Simulation summary

PW91 predicts that NbIrSi in Pnma (remark: doubtful: it includes the strain energy of another functional's geometry) has a formation energy from the elements of -0.83 eV atom⁻¹. DFT-PBE predicts that the (001) surface of NaLuO2 in I4_1/amd (7.5 Å thick film) has a mean NN distance of 2.199 angstrom, a slab thickness between the outermost nuclei of 5.686 angstrom and a minimum nearest-neighbour distance of 2.091 angstrom. DFT-PBE gives the (010) surface of MgCu2O3 in Pmmn (19.0 Å thick film) a surface energy per unit area of 1.18 J/m². PBE+D3(BJ) gives Sc2Te3 in R-3m a unit-cell parameter a of 4.063 angstrom, a c lattice constant of 29.84 angstrom, a mass per unit volume of 5.519 g cm⁻³, a mean NN distance of 2.859 angstrom and a mean interlayer distance of 9.947 angstrom. In experiments on Sc2Te3 (hexagonal), the density is 5.29 g/cm³ (298 K). DFT-PBEsol gives Ge13Si in R3m a C33 of 145.5 GPa, a C44 of 44.02 GPa, a ν_VRH of 0.217 and a HV (empirical estimate) of 7.229 GPa. DFT-PBE gives the (001) surface of ZrTi2N3 in Immm (4.6 Å thick film) an electron work function of 3.49 eV. HSEsol gives AlBN2 in P3m1 a theoretical max. energy gap near EF of 4.792 eV and a theoretical HOMO-LUMO gap of 4.792 eV. DFT-PBEsol predicts that a neutral germanium vacancy (site 2 of 7) in Ge7Si5 in P3m1 (supercell size: 48 atoms, chemical potential limit: Ge-rich) (remark: doubtful) has a formation enthalpy of 2.84 eV. PET-OMat-S (machine-learned potential) predicts that the (010) surface of CoPtGeSi in Pmc21 (6.0 Å film) has a surface energy per unit area of 1.60 J/m². DFT-PBE gives In4AlSb4As in P1 a theoretical band gap Eg of 0.00 eV. vdW-DF predicts that the (001) surface of MgO (10.6 Å thick film) has a surface energy per unit area of 1.07 J/m². In the lab, it shows a surface energy of 1.2 J/m² ((001) face, extrapolated to 0 K, cleavage or contact angle). PET-OMAD-S (machine-learned potential) gives Ga3As2Sb in P3m1 a formation energy from the elements of -0.22 eV atom⁻¹.